First-principles data

When the neutral Mg vacancy (V_Mg) (next to 1 S and 3 Te) in Mg2 S3 Te1 Zn2 (P3m1) (supercell of 32 atoms) is calculated with MS-B86bl (remark: doubtful), the total spin moment per cell is 0.222 μB and the maximum local spin moment is 0.042 μB. We ran rev-vdW-DF2 on Pb8 Ru1 (P-62m) and found that its mean atomic volume is 30.2 Å3/atom. When the (11-20) facet of Ge2 Ir1 Mg4 Rh1 (P-6m2) (6.4 Å slab) is calculated with r²SCAN (remark: doubtful), the DOS near EF (about ±0.2 eV) is 0.474 states/eV per atom. When the (100) facet of Cu2 Ga1 Ge1 La1 (P4/nmm) (8.4 Å slab) is calculated with HISS (remark: doubtful: it includes the strain energy of another functional's geometry), the surface energy is 1.41 J/m2. We ran r²SCAN on a Cu substitutional on Ru (Cu_Ru) (site 2 of 2) in 6H-barium ruthenium trioxide (P6_3/mmc) (site fraction 1/6) and found that its spin polarisation near the Fermi level is 8.14 %. When Al1 Ga5 Ni8 Pd2 (I4/mmm) is calculated with PBEsol, the theoretical energy gap is 0.00 eV. When Al4 Bi2 O9 (Pbam) is calculated with HSE06, the theoretical widest gap in the density of states around EF is 4.195 eV and the theoretical HOMO-LUMO gap is 4.195 eV. When a Nb substitutional on Ni (Nb_Ni) in hexagonal perovskite barium nickel trioxide (site fraction 1/6) is calculated with PBEsol, the total spin moment per cell is 1 μB and the maximum local spin moment is 0.311 μB. When Ni1 Se6 V2 (C2/m) is calculated with LDA, the DOS near EF (about ±0.4 eV) is 0.364 states/eV per atom. When Mo12 Ta19 V1 (I4mm) is calculated with MS-PBEl, the DOS near EF (about ±0.4 eV) is 0.890 states/eV per atom. We ran DD-r²SCANH on a Si substitutional on P (Si_P) (site 3 of 3) in Al4 As3 Ga2 P3 (Cm) (site fraction 1/6) and found that its theoretical widest gap in the density of states around EF is 1.678 eV and its theoretical HOMO-LUMO gap is 0.000 eV. When Zr6GaSb2 (P-62m) is calculated with HSE06, the mean atomic volume is 21.8 Å3/atom. We ran r²SCAN+SOC on Lu1 Pd1 Sn1 (P31m) and found that its DOS near EF (about ±0.4 eV) is 0.364 states/eV per atom. When Fe4 Ga3 Ge1 (P4/mmm) is calculated with BEEF-vdW, the DOS near EF (about ±0.4 eV) is 1.020 states/eV per atom, the spin polarisation near the Fermi level is -39.04 % and the maximum local spin moment is 0.737 μB. We ran DD-RSH-CAM on Al8PAs5Sb2 (Pm) and found that its theoretical widest gap in the density of states around EF is 1.565 eV and its theoretical HOMO-LUMO gap is 1.565 eV. We ran r²SCAN+D3(BJ)-ATM on the (001) facet of Al2 O5 V1 (Cmcm) (9.6 Å slab) and found that its maximum local spin moment is 0.784 μB. When the neutral Ge vacancy (V_Ge) (3-fold site) in Ge2 Pd3 Pt3 Si1 (P3) (27-atom supercell, referenced to the pure elements) is calculated with HSE06 (remark: doubtful: it includes the strain energy of another functional's geometry), the defect formation energy is 2.95 eV. When Hf1 S5 Se3 Sn3 (Pm) is calculated with HISS, the theoretical minimum direct energy gap is 1.935 eV and the hole conductivity effective mass (directional harmonic mean) is 0.421 m0. When a Si substitutional on Ga (Si_Ga) in Ga2 In1 Mg9 (P4/mmm) (site fraction 1/8) is calculated with r²SCAN-L, the DOS near EF (about ±0.4 eV) is 0.393 states/eV per atom. When a Hf substitutional on Ta (Hf_Ta) in Al2 Ru3 Ta1 (P4/mmm) (site fraction 1/4) is calculated with r²SCAN+SOC, the ΔE_sub is -0.15 eV. We ran PBE0 on Hf1 S3 Te1 Zr1 (P2/m) and found that its theoretical widest gap in the density of states around EF is 0.653 eV and its theoretical HOMO-LUMO gap is 0.653 eV. When the neutral Hf vacancy (V_Hf) (12-fold site) in Hf2 O1 Zr2 (P4/mmm) (supercell of 40 atoms) is calculated with BEEF-vdW, the DOS near EF (about ±0.4 eV) is 0.858 states/eV per atom. We ran HSE06 on radium difluoride (RaF2) (Fm-3m) and found that its longitudinal wave velocity of the polycrystalline aggregate is 3.514 km s⁻¹, its isotropic aggregate VS is 1.837 km s⁻¹ and its Debye temperature ΘD from the average sound velocity is 218.8 K. When an Al substitutional on Si (Al_Si) (site 2 of 3) in β′-Mg9Si5 (site fraction 1/10) is calculated with r²SCAN, the a is 7.169 Å, the c is 12.33 Å, the average distance from the dopant site to its 7 nearest neighbors is 2.869 Å and the atomic volume change ΔΩ/Ω0 is 1.143 %. When a 2D sheet of zirconium(II) iodide (ZrI2) is calculated with PBEsol, the E_vac − E_VBM is 4.11 eV. We ran HSE06 on Ag substituting for Cu in Y2CuAl3 (P3m1) (1 in 4) and found that its DOS near EF (about ±0.4 eV) is 0.354 states/eV per atom. We ran LDA on a Pb substitutional on Ga (Pb_Ga) in C1 Ga6 Ta10 (P-31m) (site fraction 1/12) (remark: doubtful: it includes the strain energy of another functional's geometry) and found that its ΔE_sub is 2.33 eV. We ran WC on the (100) surface of Cu2ZnO3 (Pmmn) (3.9 Å film) and found that its electron affinity (EA) is 5.47 eV. We ran r²SCAN on neutral N in an interstitial position (N_i) in Ir1 Mg3 Pt2 Y3 (P31m) (27-atom supercell, referenced to the pure elements) and found that its defect formation energy is -1.36 eV. We ran r²SCAN+SOC on the (100) surface of La3IrPt (C2/m) (14.2 Å film) and found that its DOS near EF (about ±0.2 eV) is 0.737 states/eV per atom. We ran PBEsol on Ba2 Ge4 Pb1 Rh2 Sn1 (Amm2) and found that its E_form is -0.57 eV per atom. We ran HSE06 on a N substitutional on S (N_S) (6-fold site) in Ca3 S8 Sc3 Zn1 (R-3m) (site fraction 1/16) (remark: doubtful: it includes the strain energy of another functional's geometry) and found that its ΔE_sub is 1.16 eV.